Q: What does G0W0 from r2SCAN give for NiAs-type magnesium selenide (start: r²SCAN)?
A: The minimum direct G0W0 band gap (r2SCAN starting point) is 4.21 eV and the energy of the minimum direct gap above E_g in r²SCAN-based G₀W₀ is 0.06 eV.
Measurements on MgSe (zinc blende, F-43m) find a band gap of 4.05 eV (300 K).